Calculated properties

InMoO4 in C2/c / r2SCAN+U shifted to the HSE06 gap / zero-frequency electronic refractive index 2.37 / electronic part of the relative permittivity (εel) 5.61 / index of refraction at 589 nm 2.55 / birefringence in the long-wavelength limit 0.186 / birefringence (λ = 589 nm) 0.256 / direct absorption edge (α = 1 μm⁻¹) 2.25 eV
Rb3Na2I3Cl2 in I4/mmm / r2SCAN+rVV10 shifted to the HSE06 gap / zero-frequency electronic refractive index 1.66 / electronic part of the relative permittivity (εel) 2.74 / index of refraction at 589 nm 1.69 / birefringence in the long-wavelength limit 0.006 / birefringence (λ = 589 nm) 0.006 / Abbe value 28
monoclinic Cl4 Fe1 K2 in P2_1, No. 4 / r2SCAN+U+rVV10 shifted to the HSE06 gap / zero-frequency electronic refractive index 1.63 / electronic part of the relative permittivity (εel) 2.65 / index of refraction at 589 nm 1.65 / birefringence in the long-wavelength limit 0.016 / birefringence (λ = 589 nm) 0.018 / Abbe value 39
rhombohedral H2 S2 Te1 Th2 in R-3m, No. 166 / r2SCAN shifted to the HSE06 gap+SOC / zero-frequency electronic refractive index 2.73 / electronic part of the relative permittivity (εel) 7.43 / index of refraction at 589 nm 2.95 / birefringence in the long-wavelength limit 0.048 / birefringence (λ = 589 nm) 0.031 / Abbe value 9.8
monoclinic Mn2 O14 Si4 Zn3 in C2/c, No. 15 / r2SCAN+U shifted to the HSE06 gap / zero-frequency electronic refractive index 1.78 / electronic part of the relative permittivity (εel) 3.18 / index of refraction at 589 nm 1.82 / birefringence in the long-wavelength limit 0.044 / birefringence (λ = 589 nm) 0.050 / Abbe value 33
monoclinic Al2 Fe1 I8 in C2/m, No. 12 / r2SCAN+U+rVV10 shifted to the HSE06 gap / zero-frequency electronic refractive index 2.04 / electronic part of the relative permittivity (εel) 4.15 / index of refraction at 589 nm 2.11 / birefringence in the long-wavelength limit 0.080 / birefringence (λ = 589 nm) 0.103 / Abbe value 19
rhombohedral Br6 In1 Na2 Pu1 in R3, No. 146 / r2SCAN+rVV10 shifted to the HSE06 gap / zero-frequency electronic refractive index 1.83 / electronic part of the relative permittivity (εel) 3.37 / index of refraction at 589 nm 1.89 / birefringence in the long-wavelength limit 0.011 / birefringence (λ = 589 nm) 0.011 / direct absorption edge (α = 1 μm⁻¹) 2.89 eV
rhombohedral K2 O8 Se2 Sr1 in R-3m, No. 166 / r2SCAN shifted to the HSE06 gap / zero-frequency electronic refractive index 1.67 / electronic part of the relative permittivity (εel) 2.78 / index of refraction at 589 nm 1.68 / birefringence in the long-wavelength limit 0.003 / birefringence (λ = 589 nm) 0.004 / Abbe value 61